{"compound": "titanium monosilicide", "space_group": "Pnma", "system": "dissolved Cu, chemical potentials bounded by the elemental phases or spontaneous vacancy formation, competing compounds not considered", "method": "RPBE on r2SCAN geometries", "remark": "the same calculation in r2SCAN missed its lab check", "activation energy for Ti-vacancy-mediated diffusion at equilibrium under Ti-rich conditions, referenced to the most stable site [eV]": 8.84, "Q (V_Ti mechanism, equilibrium, Si-rich, from the most stable site) [eV]": 4.40}